When Sc$_{3}$Mo$_{4}$ (100) [I4/mmm] (7.9 Å slab) is calculated with HSE06 hybrid DFT, the electronic DOS in a window of about ±0.2 eV centered on the Fermi energy is 0.895 states/eV per atom.

When a thin film exposing the (110) face of Pd$_{8}$Cu (thickness ≈ 12 Å, indexed as {100} in the underlying cubic cell, Au substituted for the outermost Pd) is calculated with DFT (PBEsol), the electronic DOS in a window of about ±0.2 eV centered on the Fermi energy is 1.116 states/eV per atom.

When Cu$_{8}$P (100) [I4/mmm] (15.1 Å slab) is calculated with TM, the electronic DOS in a window of about ±0.2 eV centered on the Fermi energy is 0.351 states/eV per atom.

When Ce2Pd2Cd [P4/mbm] is calculated with HSE06 hybrid DFT, the electronic DOS in a window of about ±0.2 eV centered on the Fermi energy is 0.487 states/eV per atom, the spin polarization around the Fermi energy is -0.88 % and the largest atomic spin magnetic moment is 0.984 μB.

When WCr (001) [Imma] (17.0 Å slab) is calculated with BLYP, the electronic DOS in a window of about ±0.2 eV centered on the Fermi energy is 0.765 states/eV per atom.

We ran r2SCAN meta-GGA on LaNiAu$_{2}$ (001) [Cmcm] (3.7 Å slab) and found that its electronic DOS in a window of about ±0.2 eV centered on the Fermi energy is 0.633 states/eV per atom.

When Ni$_{3}$Fe (0001) [P6$_{3}$/mmc] (8.0 Å slab) is calculated with SCAN+rVV10, the electronic DOS in a window of about ±0.2 eV centered on the Fermi energy is 0.633 states/eV per atom, the spin polarization around the Fermi energy is -54.80 % and the largest atomic spin magnetic moment is 3.211 μB.

When a thin film exposing the (100) face of HfWSi (thickness ≈ 10 Å, Zr substituted for the outermost Hf) is calculated with DFT (PBEsol), the electronic DOS in a window of about ±0.2 eV centered on the Fermi energy is 0.650 states/eV per atom.